Computed values

crystal	space group	method	result	observed
Tl2PdSe2	Cmc21	r2SCAN+rVV10	volume 26 Å³/atom	-
Al2ZnNa2O5	C2/m	DFT (r2SCAN)	calculated least direct gap 3.52 eV	-
Na4CoO4	P21/c	DFT (r2SCAN)	energy of formation -1.5 eV/atom	-
FeBiO3	Pcca	hybrid DFT (HSE06)	calculated band gap 3.4 eV	-
GaMgTlO4	R3m	DFT (r2SCAN)	net moment 0.0 μB/atom	-
AlAcF6	P4/nmm	r2SCAN+rVV10	volume 15 Å³/atom	-
β-TiCl3	-	r2SCAN+U+rVV10	energy of formation -1.9 eV/atom	TiCl3 (phase not stated): formation enthalpy -172.3 kcal/mol (298 K, reduction equilibria)
BeCaF4	Cmcm	DFT (PBE)	calculated least direct gap 7.04 eV	-